Computed values

With DFT (LDA), we obtain for a (110)-oriented surface of Zr6C5 in C2/m (14.2 Å thick) a vacuum work function of 2.17 eV.
With DFT-PBEsol, we obtain for the (100) surface of Y5SbBi4 in I4/m (9.8 Å film) a vacuum work function of 4.05 eV.
Calculations on a two-dimensional crystal of NbWS3Se with rMS-RPBEl (remark: doubtful) yield a vacuum work function of 5.74 eV.
With r2SCAN+SOC, we obtain for the (100) surface of Rh2Pt in Pnma (8.1 Å film) a vacuum work function of 4.72 eV.
Calculations on the (100) surface of BaMnCoP2 in I-4m2 (7.6 Å film) with r2SCAN+rVV10 (remark: doubtful) yield a vacuum work function of 3.49 eV.
Calculations on a (010)-oriented surface of In4Sn5 in C2/m (9.6 Å thick) with HSEsol yield a vacuum work function of 4.11 eV.
With r2SCAN+SOC, we obtain for a sheet of TaPtSe3Te in Cm (4 layers) (remark: doubtful) a vacuum work function of 4.35 eV.
Calculations on a film, in (100) orientation, of ZrAgAl (film thickness ~11 Å) with DFT (LDA) yield a vacuum work function of 4.08 eV.
Calculations on a (11-20)-oriented surface of Zr4SiC2P in P-6m2 (6.7 Å thick) with r2SCAN+SOC yield a vacuum work function of 3.08 eV.
With HSE12s, we obtain for a (111)-oriented surface of Pd6Ag2B in Fm-3m (4.6 Å thick) (remark: doubtful) a vacuum work function of 4.86 eV.
Calculations on a (100)-oriented surface of ScPd6Ga2 in C2/m (7.6 Å thick) with DFT-HSE06 yield a vacuum work function of 4.69 eV.
Calculations on the (111) surface of Hf6Zr2N in Fm-3m (5.1 Å film) with optB88-vdW yield a vacuum work function of 4.63 eV.
Calculations on a (101)-oriented surface of Mg2TiAu3 in P4/mmm (12.1 Å thick) with DFT-HSE06 yield a vacuum work function of 3.91 eV.
With DFT-HSE06, we obtain for a film, in (10-10) orientation, of Fe3Sn (approx. thickness 9 Å, Ge instead of the outermost Sn) a vacuum work function of 4.53 eV.
Calculations on a (110) film of Ti5Ru3 (about 9 Å thick) with DFT-r2SCAN yield a vacuum work function of 4.37 eV.
Calculations on a (11-20)-oriented surface of MgYPd4Sn2 in R-3m (9.2 Å thick) with r2SCAN+D3(BJ)-ATM yield a vacuum work function of 3.89 eV.